Q: What does transition-state theory on r²SCAN+rVV10 give for the reaction O-H* + Ru(tmm)(CO)3 → O-Ru(CO)3(tmm·H)* (Ru(tmm)(CO)3 = tricarbonyl(trimethylenemethane)ruthenium) at a full inhibitor layer of benzotriazole (bound by benzotriazole + OH* → C6H4N3* + H2O; 2.1 per nm²) on non-crystalline SiO$_{2}$ with 4.1 surface OH groups per square nanometer (1.45 nm² cell, gas at 10 Pa) (remark: not checked against measurements; one patch of a glass that a learned potential made; the product can fall back, so it assumes a further step that takes 1 s; the slab has a lower form; with estimated vibrations)?
A: The log10 of net reaction events per site per second at 150 °C, disregarding competing reactions is -9.7, the log10 of net reaction events per site per second at 250 °C, disregarding competing reactions is -8.6 and the log10 of net reaction events per site per second at 350 °C, disregarding competing reactions is -9.3.